{"compound": "AuV", "space_group": "I41/amd", "method": "r²SCAN", "density [g/cm³]": 12.81, "cohesive energy [eV/atom]": 4.13, "states at Fermi level [per eV per atom]": 0.593}
{"compound": "Ti4InNa2Rb2SbTe8", "space_group": "Cm", "method": "r²SCAN", "energy of formation [eV per atom]": -0.88}
{"compound": "Fe3GaO4F4", "space_group": "Pmc21", "method": "LDA+U", "twist of the spin spiral, by the generalised Bloch theorem [° per nm]": 315}
{"compound": "HfRhAg3O5", "space_group": "P31m", "method": "r²SCAN", "density [g/cm³]": 8.11, "energy above competing phases [meV/atom]": 47, "cohesive energy [eV/atom]": 4.89}
{"compound": "HgCsF2", "space_group": "P-4m2", "method": "HSEsol", "calculated least direct gap [eV]": 2.45, "density [g/cm³]": 5.81, "energy above competing phases [meV/atom]": 79}
{"compound": "Os2MgO6", "space_group": "P42/mnm", "system": "transition: Néel", "method": "r2SCAN linear response", "mean-field Néel temperature by linear response [K]": 1100, "Curie-Weiss temperature by linear response [K]": -1148, "magnon bandwidth by linear response [meV]": 304, "magnon speed by linear response [km/s]": 110.0}
{"compound": "FeTlO2", "space_group": "P63mc", "method": "r²SCAN", "net moment [μB per atom]": 0.00}
{"compound": "La2YCuO5", "space_group": "P21/m", "method": "r²SCAN", "energy of formation [eV per atom]": -3.15}